Calculated properties

CaGa2(11-20) surface (P63/mmc, No. 194), 9.0 Å thick layer by DFT (PBE) -> work function 3.8 eV
InGa5N6 (P3m1), neutral N vacancy (site 1 of 6), 36-atom cell by r2SCAN meta-GGA -> mean outward shift of the defect site's first shell of neighbours -0.070 Å, largest shift of a host atom 0.266 Å